Simulation summary

crystal; symmetry; system; functional; remark; result
low tridymite (silica); #9; C interstitial; DFT-r2SCAN; with one O atom pushed out of its site; V(host + one C atom) − V(host) 15.3 Å^3
La4CoCu3; #6; -; r2SCAN+rVV10; -; "density 7.04 g cm⁻³; energy relative to the most stable decomposition products 47 meV atom⁻¹; cohesion energy 4.36 eV atom⁻¹; Fermi-level density of states 0.84 per eV per atom"